| Formula | System | Functional | Remark | Result |
|---|---|---|---|---|
| pristine Ru(0001) | ordered monolayer of the alkyne C8H6 (R-C≡CH → RCC* + ½ H2, R = phenyl) | rev-vdW-DF2 | not checked against measurements; a small difference, which magnifies errors | reaction energy per additional molecule as coverage goes from 3.17 to 3.97 nm⁻² (negative if favourable) -2.9 eV; reaction energy per additional molecule as coverage goes from 3.97 to 4.54 nm⁻² (negative if favourable) -1.9 eV |
| amorphous TiO2 film surface with an areal OH density of 4.1/nm² | inhibitor layer of butanethiol (bound by BuSH + OH* → C4H9S* + H2O), 1.46 nm² surface unit cell | ωB97M-V//r²SCAN+rVV10 | r2SCAN+rVV10 missed its lab check on layers' densities and losses; one patch of a glass that a learned potential made; the full layer is unfavourable at 200 °C and 100 Pa | ΔE_rxn per added molecule, 2 → 2.7 nm⁻² 0.18 eV; ΔE_rxn per added molecule, 2.7 → 3.4 nm⁻² 0.57 eV |
| pristine Cu(111) | ordered monolayer of the phosphonic acid C4H11O3P (R-PO(OH)2 → RPO3* + H2, R = butyl) | optB88-vdW on rev-vdW-DF2 geometries | not checked against measurements; a small difference, which magnifies errors; at one density or more, includes a rearrangement of the surface; at one density or more, without spin, though the layer may be magnetic | reaction energy per additional molecule as coverage goes from 4.55 to 5.21 nm⁻² (negative if favourable) 1.5 eV |
| bare monoclinic WO3(001) | ordered monolayer of the phosphonic acid C18H39O3P (R-PO(OH)2 → RPO3H* + H*, R = octadecyl, H* on a surface anion) | optB88-vdW on rev-vdW-DF2 geometries | not checked against measurements; a small difference, which magnifies errors; at one density or more, protons moved, so the layer isn't quite the equation's product | reaction energy per additional molecule as coverage goes from 1.84 to 3.69 nm⁻² (negative if favourable) -4.2 eV |
| pristine W(110) | ordered monolayer of the phosphonic acid C8H19O3P (R-PO(OH)2 → RPO3H* + ½ H2, R = octyl) | optB88-vdW on rev-vdW-DF2 geometries | not checked against measurements; a small difference, which magnifies errors | reaction energy per additional molecule as coverage goes from 3.54 to 4.04 nm⁻² (negative if favourable) -3.7 eV; reaction energy per additional molecule as coverage goes from 4.04 to 4.72 nm⁻² (negative if favourable) -4.7 eV |
| (-111) face of bare monoclinic HfO2 | ordered monolayer of the alcohol C12H26O (R-OH → RO* + H*, R = dodecyl, H* on a surface anion) | r²SCAN+rVV10 on rev-vdW-DF2 geometries | not checked against measurements; a small difference, which magnifies errors; at one density or more, protons moved, so the layer isn't quite the equation's product | reaction energy per additional molecule as coverage goes from 2.29 to 4.58 nm⁻² (negative if favourable) -2.3 eV |
| amorphous Al2O3 with 7.2 OH per nm² | inhibitor layer of ethanol (bound by EtOH + OH* → C2H5O* + H2O), 1.11 nm² cell | r²SCAN+rVV10 | this method missed its lab check on layers' densities and losses; one patch of a glass that a learned potential made; the slab has a lower form | ΔE_rxn per added molecule, 0 → 0.9 nm⁻² -0.21 eV; ΔE_rxn per added molecule, 0.9 → 1.8 nm⁻² -0.15 eV; ΔE_rxn per added molecule, 1.8 → 2.7 nm⁻² -0.13 eV; ΔE_rxn per added molecule, 2.7 → 3.6 nm⁻² -0.16 eV; ΔE_rxn per added molecule, 3.6 → 4.5 nm⁻² 0.08 eV; ΔE_rxn per added molecule, 4.5 → 5.4 nm⁻² 0.22 eV |
| (-111) face of bare monoclinic ZrO2 | ordered monolayer of the thiol C4H10S (R-SH → RS* + H*, R = butyl, H* on a surface anion) | rev-vdW-DF2 | not checked against measurements; a small difference, which magnifies errors; at one density or more, protons moved, so the layer isn't quite the equation's product | reaction energy per additional molecule as coverage goes from 2.25 to 4.51 nm⁻² (negative if favourable) -0.9 eV |
| bare Mo(110) surface | inhibitor layer of 1-octanethiol (bound by OctSH → C8H17S* + ½ H2), 1.54 nm² surface unit cell | rev-vdW-DF2//r²SCAN+rVV10 | r2SCAN+rVV10 missed its lab check on layers' densities and losses | ΔE_rxn per added molecule, 3.9 → 4.6 nm⁻² -2.43 eV; ΔE_rxn per added molecule, 4.6 → 5.2 nm⁻² -2.36 eV; ΔE_rxn per added molecule, 5.2 → 5.9 nm⁻² -2.80 eV; ΔE_rxn per added molecule, 5.9 → 6.5 nm⁻² 0.65 eV |
| amorphous SiO2 film surface with an areal OH density of 4.1/nm² | inhibitor layer of trimethoxy(phenyl)silane (bound by SiPh(OMe)3 + H* → SiC8H11O2* + CH4O), 1.45 nm² surface unit cell | HSE06-D3(BJ)//r²SCAN+rVV10 | r2SCAN+rVV10 missed its lab check on layers' densities and losses; one patch of a glass that a learned potential made; the slab has a lower form; this layer may not form | ΔE_rxn per added molecule, 0 → 0.7 nm⁻² -1.12 eV; ΔE_rxn per added molecule, 0.7 → 1.4 nm⁻² -0.81 eV; ΔE_rxn per added molecule, 1.4 → 2.1 nm⁻² -0.80 eV; ΔE_rxn per added molecule, 2.1 → 2.8 nm⁻² -0.24 eV |
| bare Ag(111) | ordered monolayer of the thiol C8H18S (R-SH → RS* + ½ H2, R = octyl) | r²SCAN+rVV10 on rev-vdW-DF2 geometries | not checked against measurements; without the metal adatoms that real thiolates bind; a small difference, which magnifies errors | reaction energy per additional molecule as coverage goes from 3.97 to 4.63 nm⁻² (negative if favourable) -1.4 eV; reaction energy per additional molecule as coverage goes from 4.63 to 5.56 nm⁻² (negative if favourable) -1.2 eV |
| bare TiN(100) | inhibitor layer of butylamine (bound by BuNH2 → C4H10N* + ½ H2), 1.78 nm² cell | r²SCAN+rVV10 | this method missed its lab check on layers' densities and losses | ΔE_rxn per added molecule, 0 → 0.6 nm⁻² -0.93 eV; ΔE_rxn per added molecule, 0.6 → 1.1 nm⁻² -0.94 eV; ΔE_rxn per added molecule, 1.1 → 1.7 nm⁻² -1.12 eV; ΔE_rxn per added molecule, 1.7 → 2.2 nm⁻² -1.04 eV; ΔE_rxn per added molecule, 2.2 → 3.4 nm⁻² -0.96 eV; ΔE_rxn per added molecule, 3.4 → 3.9 nm⁻² -0.94 eV |